* YGe (space group P2₁/m): vdW-DF2 computed band gap 0.0 eV [measured: YGe (Cmcm): band gap 0 eV (metallic, no gap)]
* YTi₂N₃ (space group P-3m1), cell parameters taken from YZr₂N₃: PBEsol density of states within about 0.2 eV of the Fermi energy 0.409 states/eV per atom, Drude plasma energy ħω_p averaged over directions 4.250 eV, in-plane Drude plasma frequency 4.606 eV, Drude plasma frequency for light polarized along c 3.428 eV, product of resistivity and electron mean free path, averaged over directions 13.81 10⁻¹⁶ Ω m², resistivity–mean free path product in the basal plane 11.57 10⁻¹⁶ Ω m²